Computed values

Task: estimate the r²SCAN on HSE06 geometries result for a palladium-on-hafnium substitution in monoclinic HfO2 (charge -3, spin 1/2, about C1 symmetry, nucleus: O with 3 Hf at 2.11 to 2.16 Å and 1 Pd at 2.26 Å, 2.26 Å from the atom with the most spin).
Answer: CQ(¹⁷O) 1.27 MHz and site spin magnetisation (Voronoi-cell integration) 0.075 electrons

Q: What does PBEsol on HSE06 geometries give for the complex formed by a germanium-on-aluminum substitution and a fluorine-on-oxygen substitution in α-Al2O3 (space group R-3c, no. 167) (charge +1, spin 1/2, about C1 symmetry, nucleus: O with 3 Al at 1.86 to 1.96 Å and 1 Ge at 1.91 Å, 1.91 Å from the atom with the most spin) (remark: this charge is never the stable one; the sign means little, as η is near 1)?
A: The CQ(¹⁷O) is -2.91 MHz.

Q: What does r²SCAN on HSE06 geometries give for the complex formed by a titanium-on-zirconium substitution and a lanthanum-on-zirconium substitution in baddeleyite (ZrO2) (charge -2, spin 1/2, about C1 symmetry, nucleus: O with 2 Zr at 2.03 to 2.06 Å and 1 Ti at 2.10 Å, 2.1 Å from the atom with the most spin)?
A: The CQ(¹⁷O) is -0.39 MHz and the site spin magnetisation (Voronoi-cell integration) is 0.011 electrons.

Task: estimate the r²SCAN on HSE06 geometries result for the complex formed by a tantalum-on-hafnium substitution and an aluminum-on-zirconium substitution in ordered Hf0.5Zr0.5O2 (space group Pc, no. 7) (polar orthorhombic phase, Hf and Zr in alternate (001) planes, charge +1, spin 1/2, about C1 symmetry, nucleus: O with 1 Ta at 2.04 Å and 2 Zr at 2.04 to 2.33 Å, 2.67 Å from the atom with the most spin) (remark: a lower, rearranged state exists).
Answer: CQ(¹⁷O) 2.17 MHz and site spin magnetisation (Voronoi-cell integration) 0.062 electrons

Q: What does r²SCAN on HSE06 geometries give for Bi on Ga's site in β-Ga2O3 (space group C2/m) (charge +1, spin 1/2, on the Ga site with 6 O at a mean 2.00 Å, about Cs symmetry, nucleus: O with 2 Ga at 1.84 Å and 1 Bi at 2.14 Å, 2.14 Å from the atom with the most spin)?
A: The CQ(¹⁷O) is 6.74 MHz and the site spin magnetisation (Voronoi-cell integration) is 0.111 electrons.